DFT results

formula & symmetry & case & functional & result \\
\hline
Pd5Pt4Si4 & I4/m & - & r²SCAN & silicon electric field gradient (V_zz) 2.98 ×10²¹ V/m²; η_Q(Si) 0.30 \\
lithium monophosphide & P21/c & - & r²SCAN + spin-orbit coupling & bandgap (r2SCAN, SOC included) 1.10 eV \\
LaTaO4 & Cmc21 & - & HSE & calculated band-gap energy 5.0 eV \\
CdMnTeO6 & P-31c & - & r²SCAN+U & electron band mass 2.50 m_0 \\
CaW2B6 & Immm & - & r²SCAN & modulus of elasticity in shear 169 GPa; modulus of elasticity 411 GPa; transverse contraction ratio 0.21; D_calc 8.39 g cm⁻³; B 237 GPa; universal anisotropy index A^U 0.18 \\
Rb2TmYSe4 & P2/m & - & r²SCAN+rVV10 & minimum Tm–Se interatomic distance 2.84 Å; minimum Y–Se interatomic distance 2.88 Å; minimum Rb–Se interatomic distance 3.38 Å \\
Sc6NiIn2 & P-62m & - & r²SCAN & μ_Ni 0.10 μB; μ_In -0.06 μB \\
C10H10F2O6 & P-1 & - & r²SCAN+rVV10 shifted to the HSE06 gap & n_∞ 1.59; high-frequency dielectric constant 2.53; index of refraction at 589 nm 1.61; long-wavelength Δn 0.078; birefringence at 589 nm 0.083; Abbe no. 56 \\
NaIn2NpBr6 & R3 & - & r²SCAN+U & energy above the convex hull 37 meV atom⁻¹; D_calc 4.43 g cm⁻³ \\
Gd2CF2 & P-3m1 & - & r²SCAN & C11 212 GPa; C12 79.9 GPa; C13 78.5 GPa; C33 178 GPa; C44 77.4 GPa; C14 7.1 GPa \\
Sr2Pt2Zn & Immm & - & r²SCAN & density of states at the Fermi energy including spin-orbit interaction 0.42 per eV per atom \\
Ni9Ge4B2 & I-42m & - & r²SCAN & average volume per atom 11 Å^3/atom \\
Ruddlesden–Popper Na2Gd2Ti3O10 & - & 155Gd Mössbauer spectrum & r²SCAN & Gd IS (vs. SmPd3 source) 0.69 mm/s; gadolinium nuclear quadrupole coupling e²Qq 1.79 mm/s; gadolinium electric field gradient (V_zz) 4.06 ×10²¹ V/m²; η_Q(Gd) 0.00 \\
Ca2Ag2F7 & C2/m & - & r²SCAN & effective density of states in the valence band at 300 K 4.5e+20 cm⁻³; spacing between the uppermost valence band and the next one of like spin 0.70 eV; magnitude of the VBM offset between spin channels 0.22 eV \\
YbAuGaAl2 & I4mm & - & r²SCAN & D(E_F) 0.50 per eV per atom \\
La4AgGa & P4/mcc & - & r²SCAN & interband ε_2 at 3 eV 6.8; interband ε_2 at 5 eV 4.8 \\